Computed values

[HISS] CuGdOSe (P4/nmm): computed band gap = 3.08 eV